compound  space group  functional  result
monoclinic C4H12N4O6  No. 15  r²SCAN+rVV10  H–N nearest-neighbor distance 1.04 Å; C–H nearest-neighbor distance 1.09 Å; O–N nearest-neighbor distance 1.24 Å
orthorhombic Pd4Pt5  No. 71  r²SCAN  closest Pd–Pd contact distance 2.76 Å; closest Pt–Pt contact distance 2.76 Å